First-principles data

The (100) surface of La2ZrO5 [Pnma] was studied in r2SCAN+rVV10, where its specific surface energy equals 1.19 J/m².